We ran DFT (PBE) on In2HfZrSi2 (P-3m1) (at 8 GPa) and found that its lattice constant a is 4.694 Å, its lattice constant c is 5.713 Å, its density is 8.461 g/cm³, its mean distance to the nearest neighbour is 2.759 Å, its shortest distance from Si to its first shell of neighbours is 2.711 Å and its longest distance from Si to its first shell of neighbours is 3.080 Å. When InAlPSb (R3m) is calculated with DFT (PBEsol) (remark: doubtful: the gap is so narrow that the bands may be crossed or inverted), the theoretical smallest direct gap is 0.104 eV.